DFT results

magnesium atom in place of aluminum at the Σ5 [001](210) symmetric tilt grain boundary in L12 Al3Sc, Al substitutional site, 1.9 Å off the boundary plane, 1 solute/1.12 nm²
functional: r2SCAN meta-GGA
remark: not checked against measurements
solute segregation energy, referenced to a substitutional site in bulk Al3Sc (negative values favour segregation): -0.14 eV